[HSE06] argutite (GeO2), substitutional Cu impurity at the Ge site, charge +1, spin 2, about C2v symmetry, nucleus: O with 3 Ge at 1.87 to 1.90 Å, 4.34 Å from the atom with the most spin, mean of 2 alike: net p spin on the atom (in its PAW sphere) = 0.015 electrons
[r²SCAN] near-interface Ga_Hf in an a-HfO2/a-InGaZn4O7 stack, 2.1 Å into the amorphous HfO2 from interface 2, at a site bonded to 8 O, Fermi level at the VBM of amorphous InGaZn4O7, against α-Ga and hcp Hf (remark: one site in one model; not checked against measurements): formation energy (charge +2) = 5.75 eV, formation energy (charge +1) = 6.00 eV, formation energy (charge 0) = 7.26 eV, formation energy (charge -1) = 7.84 eV